BaSrCa₂As₂O (I4mm, #107) by r²SCAN => volume 25.9 A^3/atom
ZnIn₃AsSe₄ (P1, #1) by HSE => calculated Eg (direct) 1.690 eV
PdSi (C2/m, #12) by GGA-PBEsol => Debye temperature derived from elastic moduli 344.0 K
Y₆ScInN₈ (C2/m, #12) by GGA-PBEsol => mh* (harmonic average over directions) 0.530 m_e
Sc₂Ti₂WAl₃ (I-4m2, #119) by r²SCAN => density of electronic states g(E) within roughly 0.2 eV on either side of the Fermi level 0.545 states/eV per atom
Fe5PbAl4 (P4/mmm) by GGA-PBEsol (remark: doubtful) => magnetocrystalline anisotropy energy (positive for an easy axis) -0.081 meV/atom, magnetocrystalline anisotropy energy density (positive for an easy axis) -0.997 MJ/m³
Sc5AsBi4 (Immm), on the lattice of Sc5SbBi4 by r²SCAN => density of electronic states g(E) within roughly 0.2 eV on either side of the Fermi level 0.165 states/eV per atom
AlAuB₄ (P6/mmm, #191) by MS2 => volume 9.4 A^3/atom